HSE06 ΔSCF on r2SCAN geometries predicts that the N-vacancy pair (N_As–v_As) in cubic AsGa (charge +3, atom: As with 4 Ga at 2.45 to 2.51 Å, 3.9 Å from the defect) (remark: such values missed their lab check; one k-point can split like atoms by about 0.3 eV) has a ΔEB(As 3d) relative to the perfect crystal of 0.80 eV.